r²SCAN+rVV10 gives P-3m1 TiS2(0001) on Fm-3m K2SnCl6(111) an interface separation energy of 0.254 J m⁻², a shortest film–substrate distance of 3.53 Å and an interface dipole potential of -0.000236 eV.
r²SCAN+rVV10 predicts that a film of TaAs2(10-1) [C2/m] on SrCaSn(001) [Pnma] (remark: this method failed a lab check: work of separation) has an interface separation energy of 1.55 J m⁻².
r²SCAN+rVV10 gives bilayer Ta2AgF12 a separation work of 0.264 J m⁻², a k_s of 20.9 GPa/nm and a vertical gap between the layers' outermost atomic centres of 0.784 Å.
r²SCAN+rVV10 gives a film of Ca2AsI(10-14) [R-3m] on InSb(110) [F-43m] an interface separation energy of 0.550 J m⁻², a shortest film–substrate distance of 2.73 Å and an interface dipole potential of -0.948 eV.
r²SCAN+rVV10 gives Sb(0001) on CaSnO3(001) (orthorhombic perovskite structure) (remark: this method failed a lab check: a work of adhesion's change between two substrates) a work of interfacial separation per unit area of 0.430 J m⁻², an interfacial work of adhesion (bounded above by 2γ of the metal) of 0.430 J m⁻² and a θ_c of 64.5 °.
r²SCAN+rVV10 predicts that a film of MgCl2(0001) [P-3m1] on Be2C(111) [Fm-3m] has an interface separation energy of 0.247 J m⁻², a shortest film–substrate distance of 3.06 Å and an interface dipole potential of -0.323 eV.
r²SCAN+rVV10 predicts that I4/mmm Ba2HfS4(001) on P-1 Mg2V2O7(010) has an interface separation energy of 0.747 J m⁻², a shortest film–substrate distance of 2.49 Å and an interface dipole potential of -0.826 eV.
r²SCAN+rVV10 predicts that P42/mnm MnO2(110) on I-42d CuGaSe2(101) has an interface separation energy of 1.28 J m⁻², a shortest film–substrate distance of 1.92 Å and an interface dipole potential of 2.14 eV.
r²SCAN+rVV10 predicts that a film of TiRu(100) [Pm-3m] on TiC(100) [Fm-3m] has an interface separation energy of 5.03 J m⁻², a shortest film–substrate distance of 2.02 Å and a contact potential difference of -0.487 eV.
r²SCAN+rVV10 predicts that a film of HfSi2(010) [Cmcm] on WC(10-10) [P-6m2] has an interface separation energy of 4.02 J m⁻², a shortest film–substrate distance of 1.86 Å and a contact potential difference of -1.32 eV.
r²SCAN+rVV10 predicts that a film of HoTl(111) [Pm-3m] on Pt2Si(101) [I4/mmm] has an interface separation energy of 3.07 J m⁻², a shortest film–substrate distance of 2.56 Å and a contact potential difference of -2.03 eV.
r²SCAN+rVV10 gives a film of ScNiSb(110) [F-43m] on ZnTe(110) [F-43m] an interface separation energy of 1.71 J m⁻², a shortest film–substrate distance of 2.60 Å and an interface dipole potential of -0.00245 eV.